Simulation summary

Formula & Symmetry & System & lab value & Method & Result \\
\hline
HgF & I4/mmm & at 1 GPa & HgF (I4/mmm) at ambient pressure: density 8.73 g/cm³; HgF (calomel type (D3_1), I4/mmm) at ambient pressure: a = 3.66, c = 10.9 Å & HSE06+D3 & lattice parameter along the a axis 3.676 Å; volumetric mass density 9.834 g cm⁻³; relative volume variation -3.548 % \\
MnFe$_3$Al$_2$ & Cmmm, no. 65 & under 8 GPa & - & PBEsol & lattice parameter along the a axis 3.944 Å; lattice parameter b 11.77 Å; lattice constant c 2.753 Å; volumetric mass density 7.181 g cm⁻³; average nearest-neighbour interatomic distance 2.370 Å \\
ordered Hf$_{0.2}$Zr$_{0.8}$N & I4/mmm, no. 139 & - & - & r2SCAN & lattice parameter along the a axis 3.232 Å; lattice constant c 22.88 Å; volumetric mass density 8.524 g cm⁻³; average nearest-neighbour interatomic distance 2.271 Å; min. Zr–1NN distance 2.286 Å; maximum first-shell Zr–neighbour separation r$_{max}$ 2.318 Å \\
Ti3InN & Pm-3m & -1.2% biaxial strain in the (111) plane & unstrained Ti3InN (cubic, Pm-3m): density 6.15 g/cm³ (X-ray density); unstrained Ti3InN (perovskite, Pm-3m): a = 4.19 Å & r2SCAN & lattice parameter along the a axis 4.178 Å; volumetric mass density 6.205 g cm⁻³; average nearest-neighbour interatomic distance 2.257 Å; min. Ti–1NN distance 2.089 Å; maximum first-shell Ti–neighbour separation r$_{max}$ 2.089 Å; strain along the (111) plane normal 1.701 % \\
PbZn3S2Se2 & Cmm2 & - & - & PBEsol & lattice parameter along the a axis 7.792 Å; lattice parameter b 9.064 Å; lattice constant c 5.247 Å; volumetric mass density 5.606 g cm⁻³; average nearest-neighbour interatomic distance 2.416 Å \\
Mg$_4$Ag$_3$ & I4/mmm, no. 139 & - & - & r2SCAN & lattice parameter along the a axis 3.296 Å; lattice constant c 23.86 Å; volumetric mass density 5.391 g cm⁻³; average nearest-neighbour interatomic distance 2.838 Å \\
InCuAl2O4 & P-6m2 & -0.75% uniaxial strain along [11-20] & - & PBEsol & lattice parameter along the a axis 2.879 Å; lattice constant c 12.09 Å; volumetric mass density 5.698 g cm⁻³; average nearest-neighbour interatomic distance 1.935 Å; min. Al–1NN distance 1.913 Å; maximum first-shell Al–neighbour separation r$_{max}$ 1.928 Å \\
Rh$_2$Ni$_3$ & Immm, no. 71 & under biaxial strain of +0.75% in the (001) plane & - & PBEsol & lattice parameter along the a axis 2.621 Å; lattice parameter b 3.537 Å; lattice constant c 12.72 Å; volumetric mass density 10.75 g cm⁻³; average nearest-neighbour interatomic distance 2.514 Å; min. Ni–1NN distance 2.505 Å \\